According to optB88-vdW//r²SCAN+rVV10, the reaction SiMe2(nOct)(NMe2) → SiMe2(nOct)* + NMe2* (SiMe2(nOct)(NMe2) = (dimethylamino)dimethyl(octyl)silane) on bare tungsten(110) (surface cell area 1.48 nm²) (remark: r2SCAN+rVV10 missed its lab check on barriers; a lower path may exist; crowded by its periodic images) has an energy barrier with respect to the adsorbed state of 0.96 eV and a transition-state energy referenced to the reactants at infinite separation of -1.10 eV.
According to r²SCAN+rVV10, the band of the antisymmetric Si-N stretch of NH bonded to two Si (one mode per cell) at the reacting site after the step N-H* + SiMe3(NMe2) → N-SiMe3* + HNMe2 on α-cristobalite SiO2(101) slab bearing 4.9 NH2 per square nanometer of surface (1.6 nm² surface cell) (remark: such values missed their lab check in r2SCAN+rVV10; one of several forms of this termination; the product may have lower forms) has a band position (harmonic approximation) of 965 cm^-1.
At the optB86b-vdW level, a single MoSe2 layer (BcB) between a lower WSe2 layer (AbA) and an upper WSe2 layer (CaC) (sites labeled bottom to top, uppercase for anions and lowercase for cations, strained to the same lattice parameter) (remark: not checked against measurements) shows an interlayer spacing between layers 1 and 2 from the bottom (nearest atomic planes) of 3.179 Å and an interlayer spacing between layers 2 and 3 from the bottom (nearest atomic planes) of 3.186 Å.
At the scalar-relativistic r²SCAN level, a free pair of neutral fluorine and neon atoms (lowest-lying electronic state obtained) shows a HOMO energy at 0.7 Å of -2.72 eV, a HOMO energy at 0.8 Å of -2.66 eV, a HOMO energy at 0.9 Å of -2.61 eV, a HOMO energy at 1 Å of -2.45 eV, a HOMO energy at 1.1 Å of -2.02 eV and a HOMO energy at 1.2 Å of -4.04 eV.